When a sheet of 4H-CdI2 (P63mc) (2 layers) is calculated with PBEsol+D3(BJ), the orientationally averaged effective hole mass (harmonic average) is 0.631 m_0. When ordered Sn₀.₆₂₅Si₀.₃₇₅ (#215) is calculated with PET-OMAD-S (machine-learned potential), the modulus of rigidity (Hill average) is 23.91 GPa, the isotropic Young's modulus in the Voigt–Reuss–Hill (VRH) scheme is 62.10 GPa, the maximum phonon frequency at Γ (simulation cell) is 323.3 cm^-1 and the enthalpy of mixing ΔH_mix with respect to pure Fd3̄m silicon and Fd3̄m tin is 128.0 meV atom⁻¹.